Calculated properties

* an isolated pair of neutral Mn and Rh atoms, lowest electronic state found, head-on collision, by centre-of-mass energy: scalar-relativistic CCSD(T) (remark: not checked against measurements) minimum approach distance at an energy of 3000 eV 0.4201 angstrom
* [Pd(C$_3$H$_4$N$_2$)(OH)(H$_2$O)$_2$]+ in water, square planar, singlet, ligand bound by 1 ring N, protonated at ring N; ligand, in any protonation state: imidazole: ωB97M-V/SMD//B3LYP-D4 with no outer waters highest occupied molecular orbital (HOMO) energy -9.464 eV, LUMO energy (may be a diffuse state) 0.210 eV, solvation energy from a continuum solvent model -302.0 kJ/mol, dipole moment in the center-of-mass frame 8.72 D
* gas-phase reaction Mo(CO)5 + Si(NH2)4 → MoH(NHSi(NH2)3)(CO)5, second reactant: a molecular model of an amino group; surface modeled: silicon nitride: PBE0-D3(BJ)//ωB97X-D3(BJ) (remark: not checked against measurements; the pair has a much lower bound form, so the molecule may stay on the site instead; the product's new H bridges the metal and a ligand's carbon) enthalpy of reaction at 298 K 65.3 kJ/mol
* TiSi$_2$ (C54) (111) twin boundary, lattice parameters ordered a < b < c: r2SCAN shortest Si-Si contact 2.41 angstrom, closest Si-Ti approach 2.53 angstrom, shortest Ti-Ti contact 2.93 angstrom